Calculated properties

With DFT-PBE, we obtain for rhombohedral CrRhO₃ (No. 161) a net magnetization of 0.6 μB/atom.
Calculations on SrBiO2Cl (P21/m) with r2SCAN+rVV10 yield a net magnetization of 0.0 μB/atom.
With DFT-PBE, we obtain for orthorhombic lithium metatitanate (No. 63) a net magnetization of 0.0 μB/atom.
With r2SCAN+U, we obtain for Rb2WF6 (P-3m1) (remark: the magnetic order is undecided) a net magnetization of 0.2 μB/atom.
With DFT-PBEsol, we obtain for rhombohedral Hf₃Zr₃N (No. 146) a net magnetization of 0.0 μB/atom.
With DFT (r2SCAN), we obtain for monoclinic RbMoBr₄ (No. 15) a net magnetization of 0.0 μB/atom.
With DFT-PBE, we obtain for MgHfO3 (R3c) a net magnetization of 0.0 μB/atom.
Calculations on CeRhPt2 (P4/mmm) with DFT (r2SCAN) yield a net magnetization of 0.0 μB/atom.
With r2SCAN+U, we obtain for rhombohedral manganese selenite (No. 148) a net magnetization of 0.0 μB/atom.
Calculations on cubic Ti₅Rh₃ (No. 229) with DFT-PBE yield a net magnetization of 0.0 μB/atom.
With DFT-PBE, we obtain for rhombohedral TbMg₉ (No. 166) (remark: 4f moments left out) a net magnetization of 0.0 μB/atom.
With r2SCAN+U+rVV10, we obtain for monoclinic Cs₂MnAuF₈ (No. 12) a net magnetization of 0.0 μB/atom.
Calculations on tetragonal potassium manganese trifluoride (No. 140) with DFT (r2SCAN) yield a net magnetization of 0.0 μB/atom.
With HSEsol, we obtain for tetragonal CaZnSe₂ (No. 122) a net magnetization of 0.0 μB/atom.
With DFT (r2SCAN), we obtain for tetragonal Si₂O₃F₂ (No. 122) a net magnetization of 0.0 μB/atom.
With DFT-PBE, we obtain for cubic magnesium fluoride (No. 229) a net magnetization of 0.0 μB/atom.